Calculated properties

| Crystal | Symmetry | Method | Bulk elastic modulus [GPa] |
|---|---|---|---|
| Tb5Zn4In | P4/mmm | r²SCAN | 65 |
| triclinic Cs$_{3}$BaCu$_{4}$S$_{8}$O$_{32}$ | P1 | r²SCAN+U | 37 |
| monoclinic Ru$_{3}$Mg$_{2}$O$_{8}$ | C2/m | r²SCAN | 139 |
| rhombohedral SnInBr$_{3}$ | R3c | r²SCAN | 6 |